monoclinic hafnia (space group P2_1/c), Co incorporated on the Hf sublattice, total magnetic moment 2 μB for q = +1 and 3 μB for q = 0, metastable configuration at q = 0 / DD-r2SCAN (remark: the same atoms are lower as another defect; the spin is unsure; a lower electronic state was found) / ΔQ (+1/0): 2.19 amu^½ Å / peak atomic displacement for the +1/0 charge-state pair: 0.22 angstrom
beta-silicon nitride, C incorporated on the N sublattice, nitrogen site having 3 silicon neighbours, mean distance 1.73 Å, excess of spin-up over spin-down worth 0 μB at charge +1 and 1 μB at charge 0 / hybrid DFT (HSE06) / ΔQ (+1/0): 3.45 amu^½ Å / peak atomic displacement for the +1/0 charge-state pair: 0.63 angstrom
4H-silicon carbide, B interstitial, total magnetic moment 0 μB for q = +3 and 1 μB for q = +2, metastable configuration at q = +3 / DFT (r2SCAN) / ΔQ (+3/+2): 0.84 amu^½ Å / peak atomic displacement for the +3/+2 charge-state pair: 0.15 angstrom
α-quartz silica, Re incorporated on the Si sublattice, total magnetic moment 1 μB for q = 0 and 2 μB for q = -1, metastable configuration at q = -1 / HISS / ΔQ (0/-1): 3.14 amu^½ Å / peak atomic displacement for the 0/-1 charge-state pair: 0.34 angstrom